Crystal, Symmetry, System, Theory, Remark, Result
Ca₂MgScS₄ (calcium magnesium scandium sulfide), P2/m, -, r2SCAN meta-GGA, -, resistivity times mean free path along worst axis 30.8 ×10⁻¹⁶ Ω m²
C4H10N2, P21/c, -, r²SCAN+rVV10 shifted to the HSE06 gap, -, onset of direct absorption at 1 per μm 6.20 eV; theoretical onset above band gap 0.05 eV; onset of direct absorption at 10 per μm 6.39 eV; direct absorption at 589 nm 0.00 per μm; efficiency of an ideal solar cell 0.5 μm thick by direct absorption 0.0 %
Ni-Cu compound NiCu, Pnma, -, r2SCAN meta-GGA, -, mean Bader charge (Ni) -0.02 e; mean Bader charge (Cu) 0.02 e
Dy₂AlGe₂ (dysprosium aluminum germanide), P4/mbm, -, r2SCAN meta-GGA, -, plasma frequency 3.21 eV; rms Fermi velocity 4.94 ×10⁵ m/s; resistivity times mean free path 25.4 ×10⁻¹⁶ Ω m²; lowest plasma frequency 2.89 eV; highest plasma frequency 3.76 eV; resistivity times mean free path along best axis 18.5 ×10⁻¹⁶ Ω m²
Ca2MgCu2, Immm, -, r2SCAN meta-GGA, -, volume 23 Å³/atom
KLi₃Fe(C₂O₄)₃, C2/c, -, r²SCAN+U, -, field gradient Vzz (K) 1.07 ×10²¹ V/m²; field gradient's asymmetry (K) 0.07; quadrupole coupling size (K) 1.56 MHz; highest NQR line (K) 0.779 MHz; field gradient Vzz (Fe) 18.0 ×10²¹ V/m²; field gradient's asymmetry (Fe) 0.62
AgScSeS, R3m, -, r²SCAN shifted to the HSE06 gap, -, refractive index at 589 nm (across c) 3.01; refractive index at 589 nm (along c) 3.03
Zr2As, P-62m, -, r2SCAN meta-GGA, -, plasma frequency 2.34 eV; rms Fermi velocity 2.46 ×10⁵ m/s; resistivity times mean free path 25.6 ×10⁻¹⁶ Ω m²; lowest plasma frequency 2.03 eV; highest plasma frequency 2.47 eV; resistivity times mean free path along best axis 23.4 ×10⁻¹⁶ Ω m²
Sc₄CPSe₂, P2/m, -, r2SCAN meta-GGA, -, mean Bader basin volume (Sc) 10.5 Å³; mean Bader basin volume (C) 20.1 Å³; mean Bader basin volume (P) 26.0 Å³; mean Bader basin volume (Se) 28.0 Å³
HfNi4Ir, F-43m, -, r2SCAN meta-GGA, -, states at the Fermi level per eV per atom of its element (Hf 5d) 0.28; states at the Fermi level per eV per atom of its element (Ni 3d) 0.59; states at the Fermi level per eV per atom of its element (Ir 5d) 0.77
Sc-Ni-In compound Sc₂Ni₉In, R3̄m, -, r2SCAN meta-GGA, -, mean Bader basin volume (Sc) 10.4 Å³; mean Bader basin volume (Ni) 13.0 Å³; mean Bader basin volume (In) 17.0 Å³
Y₂MgHfO₆ (yttrium magnesium hafnium oxide), R3, -, r2SCAN meta-GGA, -, shear modulus 72.8 GPa; Young's modulus 186 GPa; Poisson ratio 0.28; density 6.24 g/cm³; hydrostatic bulk modulus 131 GPa; universal anisotropy index 0.31
TiFeRuIr, F-43m, 99Ru Mössbauer spectrum, r2SCAN meta-GGA, -, isomer shift against Ru metal (Ru) -0.22 mm/s; quadrupole coupling (Ru) 0.00 mm/s
NiPd₂Ge₄ (nickel palladium germanide), R3̄m, -, r2SCAN meta-GGA, -, volume 16 Å³/atom
HoBiBr₆ (holmium bismuth bromide), C2, -, r²SCAN+rVV10 shifted to the HSE06 gap, -, refractive index at long wavelengths 2.08; electronic permittivity 4.31; refractive index at 589 nm 2.16; birefringence at long wavelengths 0.054; birefringence at 589 nm 0.064; Abbe number 16
Rb₂PdBr₃F, Amm2, -, r²SCAN+rVV10 shifted to the HSE06 gap, -, theoretical onset above band gap 0.70 eV; onset of direct absorption at 10 per μm 3.96 eV; direct absorption at 589 nm 0.00 per μm; efficiency of an ideal solar cell 0.5 μm thick by direct absorption 2.7 %
PtBi2, P31m, -, r²SCAN+rVV10, -, mean Bader charge (Pt) -0.84 e; mean Bader charge (Bi) 0.42 e
Ti-Pd-Zn compound Ti₂PdZn₅, I4/mmm, -, r2SCAN meta-GGA, "metallic, and in good metals electrons carry most of the heat", bulk over shear modulus 2.09; longitudinal sound speed 5.15 km/s; transverse sound speed 2.78 km/s; mean sound speed 3.11 km/s; Debye temperature 378 K; minimum lattice thermal conductivity 1.0 W/(m K)
LaBiO₃ (lanthanum bismuth oxide), C2/c, -, r2SCAN meta-GGA, -, electron mass (along b) 0.46 m_e; electron mass (at 3° from a) 0.51 m_e; electron mass (at 3° from the normal to the ab plane) 1.7 m_e
BaNiAu11, C2/m, -, r2SCAN meta-GGA, -, mean Bader charge (Ba) 1.40 e; mean Bader charge (Ni) 0.35 e; mean Bader charge (Au) -0.16 e
CsAuBr6, P-1, -, r²SCAN+rVV10, -, nearest neighbours (Br–Br) 2.43 Å; nearest neighbours (Au–Br) 2.45 Å; nearest neighbours (Cs–Br) 3.66 Å
C11H6N2O, P21/c, -, r²SCAN+rVV10, -, distance to the next valence band 0.00 eV
Fe-Pd-Pt compound Fe₂Pd₄Pt₃, C2/m, -, r2SCAN meta-GGA, -, elastic constant (C11) 302 GPa; elastic constant (C12) 182 GPa; elastic constant (C13) 147 GPa; elastic constant (C22) 256 GPa; elastic constant (C23) 184 GPa; elastic constant (C33) 303 GPa
Y-Pt-Cu-Ga compound Y₂PtCuGa₄, Amm2, -, r2SCAN meta-GGA, -, permittivity at 633 nm (ε1) 0.43; permittivity at 633 nm (ε2) 24
Rb₂CeU₃O₁₂ (rubidium cerium uranium oxide), R3̄m, -, r²SCAN shifted to the HSE06 gap, -, refractive index at long wavelengths 1.97; electronic permittivity 3.87; refractive index at 589 nm 2.04; birefringence at long wavelengths 0.028; birefringence at 589 nm 0.025; Abbe number 18
Sc₆P₂TeSe₃, C2/m, -, r2SCAN meta-GGA, -, unscreened plasma energy of free electrons 2.47 eV; least unscreened plasma energy over polarisations 1.63 eV; lowest plasmon 1.76 eV; width of clear window above plasmon 0.00 eV; sunlight absorbed by an opaque piece 57 %; daylight through a 10 nm film 64 %
Mn₆Ru₆Ga₃Ge (manganese ruthenium gallium germanide), R3̄m, -, r2SCAN meta-GGA, -, formation energy -0.3 eV/atom
NbPd4In, C2/m, -, r2SCAN meta-GGA, -, elastic constant (C11) 293 GPa; elastic constant (C12) 119 GPa; elastic constant (C13) 133 GPa; elastic constant (C22) 213 GPa; elastic constant (C23) 160 GPa; elastic constant (C33) 248 GPa
Y-Rh-Sn compound YRh₅Sn₂, Immm, -, r2SCAN meta-GGA, -, mean Bader basin volume (Y) 14.5 Å³; mean Bader basin volume (Rh) 18.8 Å³; mean Bader basin volume (Sn) 18.1 Å³
NiFeCr₄S₈ (nickel iron chromium sulfide), F4̄3m, -, r2SCAN meta-GGA, -, magnetisation 0.29 T; spin polarisation at Fermi level 100 %
C₂₂H₂₄CuN₁₄O₆, P1̄, -, r²SCAN+rVV10, -, "electrons per atom (filled shells, Cu 3d) 9.3; band centre from the valence band top (filled shells, Cu 3d) -2.17 eV; electrons per atom (filled shells, C 2p) 2.5; band centre from the valence band top (filled shells, C 2p) -5.31 eV; electrons per atom (filled shells, O 2p) 4.8; band centre from the valence band top (filled shells, O 2p) -3.53 eV"
Ti-Ta-Rh compound TiTaRh, C2/m, -, r2SCAN meta-GGA, -, reflectance (450 nm) 55 %; reflectance (550 nm) 56 %; reflectance (633 nm) 55 %; reflectance (650 nm) 56 %